NbCo<sub>6</sub>Ge<sub>4</sub>Si<sub>2</sub> in P-6m2 by PET-OMat-S (machine-learned potential) -> C<sub>44</sub> 95.65 GPa, Hill-averaged Poisson ratio 0.255, polycrystalline longitudinal elastic wave velocity v<sub>l</sub> 6.339 km/s, transverse elastic wave velocity in the polycrystal 3.635 km/s, θ<sub>D</sub>^el 516.0 K